* bare cobalt(0001) versus amorphous SiO<sub>2</sub>, OH coverage 4.1 nm⁻², initial uptake of HfCl4 after the inhibitor butanal (100 Pa; a layer with a one-molecule gap in each cell wherever it stays), precursor at 10 Pa: transition-state theory on optB88-vdW//r2SCAN+rVV10 (no better than guessing on published processes) (remark: r2SCAN+rVV10 missed its lab check on sticking probabilities; first steps on ideal surfaces, not a film's selectivity; one patch of a glass that a learned potential made; the slab has a lower form; this approach missed its lab check on selectivity; uptake on Co(0001) is rough) log10 of the uptake rate ratio of Co(0001) to SiO<sub>2</sub> at 150 °C -10.9, log10 of the uptake rate ratio of Co(0001) to SiO<sub>2</sub> at 250 °C -9.6